rhombohedral scandium indium aluminum nitride (Sc3In2Al2N7) [R-3m], (0001) biaxial strain, ε = +1% | GGA-PBEsol | energy relative to the unstrained structure: 3.244 meV per atom | ⟨σ∥⟩ (tension positive): 4.760 GPa
Sn4Pb [I4/m] | WC (remark: doubtful) | mean density of states in a window of roughly ±0.4 eV centred on EF: 0.458 states/eV per atom
orthorhombic Li2MgBrCl3 [Amm2] | PET-OMat-S (machine-learned potential) | V/N: 21.0 A^3/atom
rhombohedral Mg2Hg2Se3Te [R3m] | HSE | theoretical lowest direct band-gap energy E_dir: 0.825 eV